DFT results

| Formula | Case | Method | Remark | Result |
|---|---|---|---|---|
| Y on Ti's site in amorphous TiSi | mean over sites | RPBE on r2SCAN geometries | not checked against measurements; a learned potential made the glass; sites were chosen for an easy hop of the host's atom | defect-pair binding energy with a neighbouring V_Ti (positive: attractive, negative: repulsive) 0.48 eV |
| substitutional Cu on the Ti site in amorphous Ti42Si8N50 | site-averaged | DFT-r2SCAN | not checked against measurements; a learned potential made the glass; some hops differ from the host atom's; sites were chosen for an easy hop of the host's atom | defect-pair binding energy with a neighbouring V_Ti (positive: attractive, negative: repulsive) 0.15 eV |
| substitutional Mg on the Ti site in amorphous Ti38B25N37 | site-averaged | RPBE on r2SCAN geometries | not checked against measurements; a learned potential made the glass; some hops don't start from their lowest state; sites were chosen for an easy hop of the host's atom | defect-pair binding energy with a neighbouring V_Ti (positive: attractive, negative: repulsive) 0.21 eV; ΔE‡ for the hop into a neighboring Ti vacancy 0.28 eV; ΔQ relative to Ti self-diffusion (ΔEm − Eb, vacancy mechanism, Eb > 0 for attraction) -1.28 eV |